First-principles data

According to HSE06 ΔSCF on r2SCAN geometries, the O atom (of those within 4 Å) whose 1s level changes most at an O vacancy (charge +2) in amorphous In-Ga-Zn-O (In:Ga:Zn = 2:1:1) (remark: not checked against measurements; a learned potential made the glass; without the cell's charged background, about 0.2 eV higher per unit of positive charge; some sites aren't minima in HSE06; some sites include a lasting rearrangement of the glass) has an O 1s ⟨ΔE$_{b}$⟩ over 34 sites (zero at the mean O binding energy of the film without defects) of 0.41 eV, an O 1s BE shift vs. the defect-free film's O mean (lowest of 34 sites) of -1.04 eV, a highest O 1s core-level shift among 34 sites, relative to the mean O 1s binding energy of the defect-free film of 1.16 eV, a mean core-level binding-energy shift ΔE$_{B}$ of O 1s (4 sites bonded to 2 In and 1 Ga, zero at the O average of the defect-free film) of 0.40 eV and a mean shift in O 1s core-electron binding energy (ΔCEBE) across the 4 sites whose first coordination shell is 2 In, 1 Ga and 1 Zn, measured from the O average in the defect-free film of 0.61 eV. At the HSE06 ΔSCF on r2SCAN geometries level, a Sc dopant on a Hf site (Sc$_{\mathrm{Hf}}$) in zircon-type hafnium silicate (charge -1, atom: O with 1 Si at 1.61 Å, 1 Sc at 2.13 Å and 1 Hf at 2.21 Å, 2.1 Å from the defect) (remark: such values missed their lab check) shows an O 1s core-level shift relative to the perfect crystal of -0.68 eV. At the PBEsol ΔSCF on r2SCAN+rVV10 geometries level, a surface O atom (bonded to O and 4 La; 2.2 Å below the adsorbate-free surface's top heavy atom) beside reacted F2 (split into 2 × F (on La)) on bare hexagonal La2O3(0001) (coverage 0.83 per nm²) (remark: its lab check passed, but had no case like this; the substrate's O line converged slowly; other products may be lower; a little less sure, as it converged slowly) shows an O 1s BE shift from the substrate signal of 2.94 eV. At the PBEsol ΔSCF on r2SCAN+rVV10 geometries level, an O atom (bonded to O, and to 2 Hf of the surface) of intact adsorbed O3 on clean monoclinic HfO$_{2}$(001) surface (areal coverage of 0.95 per square nanometer) (remark: not checked against measurements; the surface is metastable, as it has a lower form; at best metastable, as a reacted form is lower; a bond of the surface opens; less sure, as electrons probably drifted into a level that the hole pulls down) shows an O 1s binding energy minus that of O bonded to O in gaseous O$_{3}$ of -4.29 eV. According to r2SCAN ΔSCF on HSE06 geometries, an O atom (bonded to 3 Al at 1.83 to 2.03 Å; 1.4 Å from the defect's centre; 2.4 Å into the amorphous Al2O3 from the interface at the N face (000-1) of Al0.25Ga0.75N) at an O vacancy (charge +2; 1.7 Å into the amorphous Al2O3 from the interface at the N face (000-1) of Al0.25Ga0.75N) in a stack of Al$_{2}$O$_{3}$/Al$_{0.25}$Ga$_{0.75}$N(0001) (remark: atoms' shifts narrowly missed their lab check; one small model of the interface; the glass has partly ordered; includes a wider rearrangement of the stack) has an O 1s binding energy shift relative to the average inside the defect-free amorphous Al$_{2}$O$_{3}$ of 1.26 eV. At the r2SCAN ΔSCF level, the complex formed by an O dopant on a P site and a Cd dopant on an In site (O$_{\mathrm{P}}$–Cd$_{\mathrm{In}}$) in zincblende indium phosphide (charge 0, atom: O with 3 In at 2.24 Å and 1 Cd at 2.69 Å, part of the defect) (remark: such values missed their lab check; HSE06 may give another structure; one k-point can split like atoms by about 0.3 eV) shows an O 1s BE shift referenced to the oxygen-on-phosphorus defect with charge +1 of -0.48 eV, an initial-state contribution to the O 1s core-level shift relative to substitutional O on the P site in charge state +1 of -0.61 eV and an O 1s XPS shift due to final-state effects (referenced to oxygen substituting for phosphorus in the +1 charge state) of 0.13 eV. At the HSE06 ΔSCF on r2SCAN geometries level, an O atom (neighbours Ga at 1.86 Å (which has 4 O), Ga at 1.87 Å (4 O), Ga at 1.92 Å (4 O); 2.07 Å from the defect) at an O vacancy (charge +2; the missing O was bonded to 3 Ga; nearest metals Ga at 2.1 Å, Ga at 2.2 Å, Ga at 3.0 Å, Ga at 3.1 Å and Ga at 3.3 Å) in amorphous Ga$_{2}$O$_{3}$ (remark: not checked against measurements; a learned potential made the glass; without the cell's charged background, about 0.2 eV higher per unit of positive charge) shows an O 1s chemical shift in binding energy, referenced to the average of all O sites in the defect-free film of 1.18 eV. At the HSE06 ΔSCF on r2SCAN geometries level, an O atom (neighbours In at 2.06 Å (which has 6 O), In at 2.06 Å (7 O), In at 2.08 Å (6 O)) in amorphous indium-gallium oxide (2:1 In:Ga) (pristine, quenched model 7) (remark: not checked against measurements; a learned potential made the glass) shows an O 1s chemical shift in binding energy, referenced to the average of all O sites in the defect-free film of -0.57 eV. At the LAK ΔSCF on r2SCAN geometries level, an O atom (neighbours Ga at 1.79 Å (which has 4 O), Zn at 1.94 Å (4 O), In at 2.23 Å (4 O); 3.48 Å from the defect) at an O vacancy holding one H (charge -1; as H on metal; the missing O was bonded to 2 In, 1 Ga and 1 Zn; nearest metals Ga at 1.8 Å, In at 2.1 Å, In at 2.2 Å, Zn at 2.2 Å and In at 3.5 Å) in amorphous In-Ga-Zn-O (In:Ga:Zn = 5:1:3) (remark: not checked against measurements; a learned potential made the glass; it may ionize in a larger cell; metals trap two of the electrons, and in HSE06 such forms are almost never as stable as charge +1; without the cell's charged background, about 0.2 eV higher per unit of positive charge) shows an O 1s chemical shift in binding energy, referenced to the average of all O sites in the defect-free film of -0.34 eV. According to PBEsol ΔSCF on HSE06 geometries, an O atom (bonded to 2 Hf at 2.12 to 2.20 Å and 2 Zr at 2.15 to 2.21 Å; 2.4 Å from the defect's centre; 5.2 Å into the orthorhombic Hf0.5Zr0.5O2 from the interface) at an O vacancy (charge -2; 5.9 Å into the orthorhombic Hf0.5Zr0.5O2 from the interface) in a stack of o-phase Hf$_{0.5}$Zr$_{0.5}$O$_{2}$(100) on an amorphous SiO$_{2}$ layer (remark: atoms' shifts narrowly missed their lab check; one small model of the interface; the alloy is an ordered stand-in) has a ΔE$_{B}$(O 1s) relative to the mean defect-free o-Hf$_{0.5}$Zr$_{0.5}$O$_{2}$ line of 0.03 eV, an initial-state term of the O 1s binding-energy shift relative to the average line in the orthorhombic Hf$_{0.5}$Zr$_{0.5}$O$_{2}$ without the defect of 0.09 eV and a final-state (screening) component of the O 1s binding-energy shift with respect to the mean peak position inside the orthorhombic Hf$_{0.5}$Zr$_{0.5}$O$_{2}$ without the defect of -0.06 eV. According to LAK ΔSCF on r2SCAN geometries, an O atom (neighbours Ga at 1.85 Å (which has 4 O), Ga at 1.90 Å (5 O), In at 2.11 Å (5 O); 2.6 Å from the defect) at an O vacancy (charge +2; the missing O was bonded to 3 Ga; nearest metals Ga at 1.8 Å, Ga at 2.1 Å, Ga at 2.8 Å, In at 3.1 Å and Ga at 3.5 Å) in amorphous indium-gallium oxide (1:2 In:Ga) (remark: not checked against measurements; a learned potential made the glass; without the cell's charged background, about 0.2 eV higher per unit of positive charge) has an O 1s chemical shift in binding energy, referenced to the average of all O sites in the defect-free film of 0.26 eV. At the HSE06 ΔSCF level, an O atom (bonded to 1 H at 0.98 Å and 2 Al at 1.86 to 1.93 Å; bonded to the added H; 2.3 Å into the amorphous Al2O3 from the interface) at an O vacancy with added 2 H (charge +2; 1.0 Å into the amorphous Al2O3 from the interface) in a stack of Al$_{2}$O$_{3}$ layer on the (001) surface of silicon (remark: atoms' shifts narrowly missed their lab check; one small model of the interface; includes a wider rearrangement of the stack; the passivant doesn't stay bonded at the defect) shows an O 1s CLS vs. the same atom with the defect absent of 2.59 eV.